Simulation summary

crystal, symmetry, method, birefringence, refr. index, measured
berndtite (tin disulfide), #164, "HSE06+D3, of the electrons alone, at long wavelengths", 0.388, 2.606, "size of the birefringence = 0.69 (CdI2 type, single crystal, at 690 nm), refractive index = 2.85 (at 589 nm, middle principal value)"